Computed values

compound  space group  functional  remark  result
rubidium dysprosium double sulfate  Pnna, no. 52  HSE06  4f levels left out  theoretical minimum direct band gap 7.78 eV
Ho1 Ni1 Sb2  P4/nmm, no. 129  r2SCAN  -  ħω_p (intraband, unscreened) 4.36 eV; lowest unscreened intraband plasma energy over electric-field directions 2.65 eV; position of the lowest plasmon resonance 16.35 eV; −Re(ε)/Im(ε) at a wavelength of 633 nm 0.28; percentage of solar radiation absorbed by an opaque slab 39 %; visible light transmittance of a 10 nm film 37 %